Computed values

formula, space group, system, method, remark, principal ²⁹Si hyperfine value (smallest in size) [MHz], principal ²⁹Si hyperfine value (middle in size) [MHz], principal ²⁹Si hyperfine value (largest in size) [MHz]
4H-SiC, P63mc, "Al on Si's site next to B on C's site, 4H polytype, charge -1, spin 1/2, on the hexagonal site of Si and the quasi-cubic site of C, about Cs symmetry, nucleus: Si with 3 C at 1.89 to 1.91 Å and 1 B at 1.91 Å, 1.91 Å from the atom with the most spin, mean of 2 alike", HSE06 hybrid DFT, the isotropic part lacks core polarization, 14.5, 20.4, 22.6
diamond cubic Si, -, "Coᵢ-In_Si pair, charge 0, spin 1, about C3v symmetry, nucleus: Si with 4 Si at 2.33 to 2.39 Å and 1 Co at 2.46 Å, 2.46 Å from the atom with the most spin, mean of 3 alike", HSE06 hybrid DFT, the isotropic part lacks core polarization, -4.88, -6.26, -7.59
monoclinic HfO2, P21/c, "Nb on Hf's site next to Si on Hf's site, charge -2, spin 1/2, about C1 symmetry, nucleus: Si with 3 O at 1.65 to 1.70 Å, part of the defect, 3.71 Å from the atom with the most spin", HSE06 hybrid DFT, may be spin-contaminated; the isotropic part lacks core polarization, 1613, 1615, 1795
alpha-quartz SiO2, P3221, "N on O's site next to S on O's site, charge 0, spin 1/2, about C1 symmetry, nucleus: Si with 3 O at 1.60 to 1.61 Å and 1 S at 2.09 Å, 4.33 Å from the atom with the most spin", HSE06 hybrid DFT, the isotropic part lacks core polarization, -2.99, -3.16, -6.89
θ-Al₂O₃, "C2/m, no. 12", "Si_Al-Si_Al pair, charge -1, spin 1/2, on the Al site with 4 O at a mean 1.77 Å and the Al site with 6 O at a mean 1.93 Å, about Cs symmetry, nucleus: Si with 3 O at 1.62 to 1.66 Å and 1 Si at 2.23 Å, part of the defect, 2.23 Å from the atom with the most spin", HSE06 hybrid DFT, this charge is never the stable one; the isotropic part lacks core polarization, -177, -177, -201
β-Si₃N₄, -, "Ti_Si-Mg_Si pair, charge -1, spin 1/2, about C1 symmetry, nucleus: Si with 4 N at 1.72 to 1.74 Å, 1.74 Å from the atom with the most spin, the lower in isotropic coupling's size of 2 such", HSE06 hybrid DFT, the isotropic part lacks core polarization, 27.6, 27.9, 29.0